Simulation summary

Compound & Symmetry & Theory & Result \\
\hline
Cs$_3$SeS$_4$ & P-1, triclinic & r2SCAN+rVV10 & magnetization M 0.00 μB per atom \\
SnNi$_6$Sb & P-6m2, hexagonal & r2SCAN meta-GGA & calculated energy gap 0.00 eV \\